Calculated properties

low-density a-InGaZnO₄ model with ρ = 5.53 g·cm⁻³, Zn atom (bonded to 4 O; 2.81 Å from the defect) at interstitial H (charge +1; as a hydroxyl; nearest metals Zn at 2.3 Å, Ga at 2.5 Å, In at 2.6 Å, Zn at 2.8 Å and In at 2.9 Å) / HSE06 on r²SCAN geometries (remark: such values missed their lab check; a learned potential made the glass) / ⁶⁷Zn quadrupolar coupling constant C_Q: -12.0 MHz